{"formula": "zinc-blende Si0.5Ge0.5", "case": "Mn atom occupying a Si lattice site (MnSi), an ordered alloy, charge 0, spin 3/2, about C3v symmetry, nucleus: Si with 4 Ge at 2.40 to 2.41 Å, 3.92 Å from the atom with the most spin, mean of 6 alike", "xc": "DD-PBE0 on HSE06 geometries", "remark": "may be spin-contaminated; sensitive to the k-mesh; the isotropic part lacks core polarization", "isotropic ²⁹Si hyperfine coupling a [MHz]": -4.32, "axial ²⁹Si hyperfine coupling b (A∥ = a + 2b) [MHz]": 0.50}